r2SCAN gives Ti on In's site at the P core of the 90° Shockley partial in InP [F-43m] (Burgers vector 1/6⟨112⟩, line along ⟨110⟩, glide plane (111), core structure: glide set, with the double-period reconstruction, one defect per 16.7 Å of line) (remark: this method missed its lab check in Si) a defect–dislocation interaction energy at defect charge q = 0, with attraction counted as positive of 0.22 eV and a defect–dislocation interaction energy at defect charge q = +1, with attraction counted as positive of 0.15 eV.

transition-state theory on r2SCAN+rVV10 gives the reaction Ti-O + H2S → Ti-SH + H-O of one molecule with one Ti-O bond in amorphous TiO2 network (for cleavage of one 1.88 Å bond selected for a low transition-state energy, where the attacked Ti has 6 O neighbors and the departing O has 3 Ti neighbors, with angles of 94° and 131° to the bond at that O) (remark: not checked against measurements; a learned potential made the glass; other bonds change too; may be several orders of magnitude too high; the search is unsure in glasses with a metal; the attacked bond doesn't fully break; includes a lasting rearrangement of the glass; a higher saddle may lie on the way; no tunnelling or back reaction) a log₁₀ k_eff (effective rate per bond in s⁻¹, equilibrium with 1 bar gas, 25 °C) of -8.6.

PBEsol ΔSCF on r2SCAN+rVV10 geometries gives a surface Al atom (bonded to F and 3 N; 1.8 Å below the adsorbate-free surface's top heavy atom; Al-F 1.66 Å, Al-N 1.88 to 1.91 Å) beside intact adsorbed Hf(NMe2)4 on AlN(0001) slab with three F adatoms per four first-layer Al atoms (adsorbed at an areal density of 1.00/nm²) (remark: its lab check passed, but had no case like this; the slab has an unscreened polarization field; partly dissociated, with a bond stretched by over 18%; the slab's own field lowers the top's lines by roughly 0.55 eV against the substrate's; a bond of the surface opens) a binding energy offset of the aluminum 2p3/2 photoemission peak from the substrate's own peak of -0.40 eV.

r2SCAN ΔSCF on HSE06 geometries gives an In atom (bonded to 5 O at 2.15 to 2.32 Å and 1 N at 2.27 Å; bonded to the added N; 1.1 Å into the amorphous InGaZnO4 from the interface) at an O vacancy with added N (charge +1; 0.1 Å into the amorphous InGaZnO4 from the interface) in a stack of a-Al2O3/a-InGaZnO4 stack (remark: atoms' shifts narrowly missed their lab check; one small model of the interface; includes a wider rearrangement of the stack) an In 3d core-electron binding energy shift (ΔCEBE), zeroed at the interior average of the amorphous InGaZnO4 film without the defect of 0.04 eV.

rev-vdW-DF2 predicts that the F monomer on monolayer WS2 (remark: not checked against measurements) has an adsorption energy relative to the free atom (negative = bound) of -1.666 eV.

HISS predicts that an N vacancy near the interface of amorphous Al2O3 on amorphous Si3N4 (3.1 Å into the amorphous Si3N4 from interface 2, at a site bonded to 3 Si) (remark: one site in one model; shallow levels aren't counted) has a thermodynamically stable charge state with E_F at the valence band maximum of amorphous Si3N4 of 3 e and a charge state of lowest formation energy at the conduction band minimum of amorphous Si3N4 of -1 e.

PBEsol on r2SCAN geometries gives one impact of a neutral 75 eV Ar atom on clean (110)-oriented tungsten surface (incidence angle 0° from the normal, aiming point displaced 0.1 Å from the centre of the widest gap between the outermost atoms, closest approach of the incident line 1.57 Å to one topmost W and 1.73 Å to another, substrate temperature 0 K, at the moment of largest force on the projectile) (remark: not checked against measurements; one trajectory, not a mean) a potential energy U, with U = 0 for the slab at rest and the projectile infinitely far away of 49.79 eV.

RPBE at r2SCAN's lattice predicts that a complex of O in an interstitial position and B incorporated on the Si sublattice in 4H-carborundum [P63mc] (4H polytype, charge -1, Cs symmetry, local vibrational mode: the 3rd highest of 5) (remark: may lie within the host's longitudinal optical band) has a vibrational frequency in the harmonic approximation of 967 1/cm.

r2SCAN + Kubo-Greenwood on PBEsol geometries gives randomly placed Pt atoms on Ti sites in titanium disilicide (TiSi2) [Fddd] (2.9 defects per 100 lattice sites, i.e. 9% of the Ti sublattice, static lattice, directionally averaged) a residual (zero-temperature) resistivity of 123 μΩ·cm and a concentration-normalised residual resistivity of the defects of 43 μΩ cm per % of sites.

harmonic transition-state theory on RPBE//rev-vdW-DF2 predicts that HfHF(ads) → HfH(ads) + F(ads) on HfN(100) with mixed Hf/N termination has a decadic logarithm of the forward rate coefficient in s⁻¹ at 200 °C of -3.3, a decadic logarithm of the forward rate coefficient in s⁻¹ at 300 °C of -0.5, a decadic logarithm of the forward rate coefficient in s⁻¹ at 400 °C of 1.5 and a log10 k_b (s⁻¹ per site, unit coverages) at 300 °C of 5.1.

HSE06 predicts that Li on Ga's site next to a vacancy of O in β-Ga2O3 [C2/m] (charge +2, spin 1, on the Ga site with 4 O at a mean 1.84 Å and the O site with 3 Ga at a mean 1.91 Å, about Cs symmetry, nucleus: Ga with 6 O at 1.94 to 2.12 Å, 3.45 Å from the atom with the most spin, mean of 2 alike) (remark: the isotropic part lacks core polarization) has an isotropic hf interaction constant a of ⁶⁹Ga of -6.19 MHz and a b(⁶⁹Ga) (axial hf term, A∥ = a + 2b) of 0.22 MHz.

HSE06 predicts that a Ga vacancy near the interface of HfO2 on GaN(0001) (3.5 Å into the GaN from interface 1, the Ga face, (0001), of GaN against HfO2, at a site bonded to 4 N) (remark: one site in one model; the defect moves or rebonds away from this site; includes a wider rearrangement of the stack; this method missed its lab check; includes rebonding) has a configuration-coordinate difference ΔQ between the +2 and -2 charge states of 25.7 amu^½ Å.

HSE06 gives a complex of H in an interstitial position and Zr incorporated on the La sublattice in hexagonal lanthanum(III) oxide [P-3m1] (minimum-energy configuration at every charge state) (remark: not checked against measurements) a transition level (+2/0) above E_v of 3.36 eV, a dε(+2/0)/dP, referenced to the VBM of 0 meV/GPa and a pressure coefficient of the depth of the (+2/0) charge transition level below the conduction band edge of 5 meV/GPa.

PBEsol on r2SCAN geometries predicts that Cd incorporated on the C sublattice in tungsten semicarbide (W2C) [P-31m] (energetically preferred site among the inequivalent ones) (remark: not checked against measurements) has a Cd impurity formation energy, referenced to bulk Cd and diamond of 7.22 eV.

r2SCAN gives a complex of H in an interstitial position and Sc incorporated on the Ga sublattice in gallium(III) nitride (GaN) (charge -1, atom: Ga with 1 H at 1.85 Å and 4 N at 1.95 to 2.02 Å, 1.9 Å from the defect) a ground-state q_Bader(Ga) of 1.63 e and a defect-induced change in the Bader charge on gallium of 0.02 e.

HSE06-D3(BJ)//r2SCAN+rVV10 with a CCSD(T) cluster correction gives the reaction O-H* + GeCl4 + MeNH2 → O-GeCl3* + MeNH2·HCl (first ligand exchange) on (101) surface of α-cristobalite SiO2 with 4.9 Q³ silanols per nm² (computational cell spanning 1.63 nm^2) (remark: not checked against measurements) a co-adsorption energy, both molecules, before reaction (negative = bound) of -1.41 eV, an energy of reaction ΔE_r (reactants and products both separated) of -0.47 eV, a relative energy of the adsorbed product state before desorption (separated reactants = 0) of -1.91 eV and a desorption energy of the gas-phase product of 1.44 eV.

transition-state theory with Eckart tunneling on r2SCAN-D4//ωB97X-D3(BJ) gives the gas-phase reaction of Nb((CH3)3CN)(N(CH3)2)3 with CH3OH to form the addition product Nb((CH3)3CNH)(N(CH3)2)3(CH3O) (remark: not checked against measurements; may be far slower at low pressure) a log10 k_HPL at 100 °C (k in cm³/molecule/s) of -15.4, a log10 k_HPL at 200 °C (k in cm³/molecule/s) of -15.2, a log10 k_HPL at 300 °C (k in cm³/molecule/s) of -15.1 and a log10 k_HPL at 400 °C (k in cm³/molecule/s) of -14.9.

HISS predicts that La incorporated on the Zr sublattice in zircon (ZrSiO4) (total magnetic moment 1 μB for q = 0 and 0 μB for q = -1) has a configuration-coordinate difference ΔQ between the q = 0 and q = -1 equilibrium geometries of 3.21 amu^½ Å and a maximum ionic displacement between the 0 and -1 charge states of 0.40 Å.

ωB97M(2) with measured sublimation enthalpies and rev-vdW-DF2's formation energy of the solid predicts that the reaction 5 Ti(N(CH3)2)4(g) + 4 SiCl4(g) → Ti5Si4(s) + 20 CH3NCH2(g) + 2 H2(g) + 16 HCl(g) (remark: the same calculation in ωB97M-V missed its lab check) has a ΔH_rxn(298 K) of 33.49 eV.

HSE06 ΔSCF on r2SCAN+rVV10 geometries predicts that a C atom (bonded to 3 H and C; 2.6 Å above the adsorbate-free surface's top heavy atom; one of 2 alike) of intact adsorbed AlEt3 on β-Si3N4(0001) with 6.0 F and 6.0 NH per nm² (coverage 0.67 per nm²) (remark: its lab check passed, but had no case like this; at best metastable, as a reacted form is lower) has an E_B(C 1s) (adsorbate-free surface E_vac = 0, calibrated to one experimental line) of 289.19 eV.

HSE06 on r2SCAN geometries gives an O atom (bonded to 2 In and 2 Zn at 1.92 to 2.40 Å) in amorphous In-Zn-O with In:Zn = 1:2 (quenched sample no. 4, free of defects) (remark: such values missed their lab check; a learned potential made the glass) a C_Q (e²qQ/h) of ¹⁷O of -2.27 MHz.

DD-r2SCAN predicts that a complex of La incorporated on the Hf sublattice and C incorporated on the O sublattice in m-hafnium dioxide (O site in a shell of 3 Hf, mean radius 2.08 Å, charge states +2 and +1 with net moments of 1 μB and 2 μB respectively, the +1 state being metastable) (remark: it has rearranged away from the named sites; one charge is never the lowest (negative U)) has a configuration-coordinate difference ΔQ between the q = +2 and q = +1 equilibrium geometries of 2.88 amu^½ Å and a maximum ionic displacement between the +2 and +1 charge states of 0.19 Å.

PBEsol gives a cluster of 6 Sn atoms on the 2×1-reconstructed Si(100) surface with one H adsorbed on each dimer atom (lowest-energy geometry found, no chemical reaction with the support) (remark: the same calculation in r2SCAN+rVV10 missed its lab check; the program warned about an electronic state) an E_b = (E_slab + n E_atom − E_cluster/slab)/n of 2.97 eV.

binary-encounter-Bethe (BEB) theory on G0W0 levels//ωB97X-D3(BJ) predicts that gaseous SeOCl (name: chlorooxoselenium) (remark: not checked against measurements) has an electron energy E_max at peak ionization cross section of 74 eV.

HSE06 predicts that a complex of F in an interstitial position and Nb incorporated on the Zr sublattice in baddeleyite (zirconium oxide) (charge +1, spin 1/2, about C1 symmetry, nucleus: Zr with 7 O at 2.05 to 2.28 Å, 3.03 Å from the atom with the most spin) (remark: a lower, rearranged state exists) has an e²qQ/h (⁹¹Zr) of -21.6 MHz, an EFG asymmetry (V_xx − V_yy)/V_zz of 0.14, a Voronoi atomic spin population ρ of -0.007 electrons, a local s-channel spin population (PAW-sphere projection) of -0.001 electrons and a N_d↑ − N_d↓ in the atom's PAW sphere of -0.004 electrons.

r2SCAN gives a Zn atom (bonded to 4 O at 1.94 to 2.08 Å) in amorphous Ga-Zn-O with Ga:Zn = 1:1 (quenched sample no. 3, free of defects) (remark: such values missed their lab check; a learned potential made the glass) a ⁶⁷Zn NQCC (C_Q) of 12.9 MHz and an electric-field-gradient (EFG) asymmetry η of 0.44.

harmonic transition-state theory on r2SCAN+rVV10//rev-vdW-DF2 predicts that the reaction Mo((CH3)3CNH2)((CH3)3CN)(NH)* → Mo((CH3)3CN)(NH)* + (CH3)3CNH2* on Mo/N-terminated β-Mo2N(001) (remark: the same calculation in rev-vdW-DF2 missed its lab check on barriers; the program warned about an electronic state) has a log10 k_b (s⁻¹ per site, unit coverages) at 300 °C of 3.2.

r2SCAN on HSE06 geometries gives a complex of H in an interstitial position and an O-site vacancy in θ-aluminium oxide (charge 0, spin 1/2, on the O site with 3 Al at a mean 1.79 Å, about Cs symmetry, nucleus: O with 4 Al at 1.80 to 2.01 Å, 3.43 Å from the atom with the most spin, mean of 2 alike) (remark: this charge is never the stable one) a ¹⁷O quadrupole coupling constant of -1.09 MHz and a Voronoi atomic spin population ρ of 0.013 electrons.

HSE06 predicts that polar Pca2₁ HfO2 with cation-site fractions of 3.12% Y and 3.12% V (cell and ions relaxed to zero stress, single Hf30YVO64 SQS cell, single-domain state, 1 along the long axis, 3 along P measured from the fluorite phase) (remark: not checked against measurements) has an e33 of -1.52 C/m², an e31 of -2.54 C/m², an e32 of -1.60 C/m², an e15 of -0.57 C/m² and an e24 of 0.50 C/m².

r2SCAN+rVV10 gives the reaction O-H* + InCl3 → O-InCl2* + HCl (first ligand exchange) on ZnO(0001) (wurtzite, hydroxylated, 5.6 bridging OH per nm²) (computational cell spanning 1.08 nm^2) (remark: includes a rearrangement of the surface; the polar slab has an unscreened field) a ΔE_ZPE for reactant adsorption before reaction of 0.06 eV.

r2SCAN+rVV10//rev-vdW-DF2 gives AlH(CH3)2 adsorbed on Al/Rh-terminated RhAl(110) precovered with 7.9 CH3 per nm² (1.01 nm² cell) (remark: the same calculation in rev-vdW-DF2 missed its lab check on clean surfaces; a bond is so stretched that an adsorbate may be little more than its pieces; it binds differently on the clean surface) a coverage-induced change in adsorption energy from the clean surface (positive if weaker) of 2.10 eV.

optB86b-vdW on r2SCAN geometries predicts that Nb migration by the interstitial mechanism in Ta4N5 [I4/m] (remark: not checked against measurements) has an energy barrier for migration parallel to [001] of 5.34 eV, an upper bound on the migration barrier for three-dimensional diffusion of 5.34 eV and a formation energy of the highest transition state for Nb migration, referenced to bulk Nb of 5.58 eV.